Nb5CrC3N3 in P3m1 / DFT-PBEsol / formation energy from the elements -0.7 eV/atom
Cr₂N₄TiV in No. 25, 1.5 GPa / DFT-PBEsol (remark: doubtful) / net spin moment 0.4 μB/atom
CNSi₂Zr₄ in No. 164 / MACE-MPA-0 (machine-learned potential) / formation energy from the elements -0.9 eV/atom
NiO₄V in No. 74, +1.2% (001) biaxial strain / DFT-HSE06 / maximum local spin moment 0.942 Bohr magnetons
EuIn₂Ni₂ in No. 12 / DFT-HSE06 / bulk modulus K 62 GPa
AuCrPt₆ in No. 123, ↑↓↑↓ spin stacking of (001) planes / DFT-PBEsol / average DOS within approximately ±0.4 eV of the Fermi level 1.075 states/eV per atom / maximum local spin moment 2.284 Bohr magnetons
AgGaTe₂ (silver gallium telluride) in No. 38, fixed AgAlTe₂ cell / DFT-PBEsol / average DOS within approximately ±0.4 eV of the Fermi level 0.269 states/eV per atom
In₅LiS₄Se₄ in No. 111, uniaxial strain ∥ [110]: -2% / evGW0@r2SCAN / calculated minimum vertical band gap 2.335 eV
Mg₂S₂Te₃Zn₃ in No. 160, uniaxial strain ∥ [11̄00]: -2% / PET-MAD-S 1.6 (machine-learned potential) / E_strain 1.845 meV per atom / longitudinal stress in uniaxial tension (+) or compression (−) -1.150 GPa
CFN in Imm2, at 3 GPa / HSE06+D3 / volume per atom 14 A^3/atom
MoS₈TiW₂ in No. 156 / HSE12s (remark: doubtful: so small a gap may close between the k-points) / calculated band gap 0.1 eV
Cs3SO4F in P-43m / MN12-SX / calculated band gap 5.5 eV
MoS₃TeW, nanosheet, under an in-plane biaxial strain of +3.2% / optB88-vdW / electron band mass 0.37 m0
Cr₄V₃ in No. 148, 2.5 GPa / DFT-PBEsol / volume per atom 12 A^3/atom
UO2H2 in R-3m / SevenNet-l3i5+D3(BJ) (machine-learned potential) (remark: without LO-TO splitting) / highest optical phonon frequency at Γ 897 cm-1
Ti2FePtNi4Pd4 in P1 / DFT-r2SCAN / net spin moment 0.4 μB/atom